otherwise H-covered InN(0001), reaction C2H5* → C2H5(g) (desorption of a radical) at a surface In atom, H on three top atoms in four, a neighbouring In bears H, 1.30 nm² cell by HSE06-D3(BJ)//r2SCAN+rVV10 (remark: not checked against measurements) → ΔE_des 2.28 eV
otherwise H-covered diamond(001)-2×1, reaction SiH3* → SiH3(g) (desorption of a radical) at a surface C atom, a neighbouring C bears H, 1.01 nm² cell by r2SCAN+rVV10 (remark: not checked against measurements) → ΔE_des 3.46 eV
otherwise bare GaSb(110), reaction C2H5* → C2H5(g) (desorption of a radical) at a surface Ga atom, next to an unterminated Sb atom, 1.58 nm² supercell by RPBE//r2SCAN+rVV10 (remark: not checked against measurements) → ΔE_des 0.96 eV